Compound	System	Theory	Result
gaseous As(NMe2)3	name: tris(dimethylamino)arsine	ωB97M-V without VV10//ωB97X-D3(BJ)	dipole moment 0.48 D
gaseous Al(SiH3)3	name: tris(silyl)aluminium	ωB97M-V without VV10//ωB97X-D3(BJ)	dipole moment 0.09 D
gaseous BCl(NH2)2	name: diaminochloroborane	ωB97M-V without VV10//ωB97X-D3(BJ)	dipole moment 2.78 D
gaseous Ir(iPr-amd)(cod)	cod: 1,5-cyclooctadiene, iPr-amd: N,N'-diisopropylacetamidinato	PBE0-D3(BJ)	dipole moment 2.47 D; HOMO energy -5.33 eV; computed HOMO-LUMO gap 4.67 eV; zero-point energy 1124.8 kJ/mol; standard entropy at 298 K 620 J/(mol K); harmonic wavenumber of the strongest infrared band 1569 cm-1
gaseous In(iBu)Cl2	-	PBE0-D3(BJ)	dipole moment 4.53 D; HOMO energy -8.07 eV; computed HOMO-LUMO gap 6.51 eV; zero-point energy 324.2 kJ/mol; standard entropy at 298 K 435 J/(mol K); harmonic wavenumber of the strongest infrared band 357 cm-1
gaseous F2	name: fluorine	ωB97M-V without VV10//ωB97X-D3(BJ)	dipole moment 0.00 D; mean static electronic polarizability 1.23 Å³
gaseous SiF	name: fluorosilylidyne radical	ωB97M-V without VV10//ωB97X-D3(BJ)	dipole moment 0.95 D
gaseous Zr(O)H2	name: dihydridooxozirconium	ωB97M-V without VV10//ωB97X-D3(BJ)	dipole moment 5.13 D
gaseous V(NtBu)(OEt)3	-	PBE0-D3(BJ)	dipole moment 3.31 D; HOMO energy -7.40 eV; computed HOMO-LUMO gap 6.46 eV; zero-point energy 890.1 kJ/mol; standard entropy at 298 K 611 J/(mol K); harmonic wavenumber of the strongest infrared band 1153 cm-1
gaseous MoCp(CO)2(NO)	-	PBE0-D3(BJ)	dipole moment 3.78 D; HOMO energy -6.39 eV; computed HOMO-LUMO gap 4.58 eV; zero-point energy 288.9 kJ/mol; standard entropy at 298 K 442 J/(mol K)
gaseous BiH3	-	PBE0-D3(BJ)	dipole moment 1.04 D; HOMO energy -7.70 eV; computed HOMO-LUMO gap 7.14 eV; zero-point energy 46.7 kJ/mol; standard entropy at 298 K 241 J/(mol K); harmonic wavenumber of the strongest infrared band 1839 cm-1
yttrium–lead neutral-atom pair in isolation	lowest-energy state found, μ > 0 for Pb(δ+) polarity	scalar-relativistic r2SCAN	dipole moment (0.35 Å apart) -3.59 D; dipole moment (0.4 Å apart) -3.40 D; dipole moment (0.45 Å apart) -1.11 D; dipole moment (0.5 Å apart) -1.97 D; dipole moment (0.6 Å apart) -5.02 D; dipole moment (0.7 Å apart) -5.66 D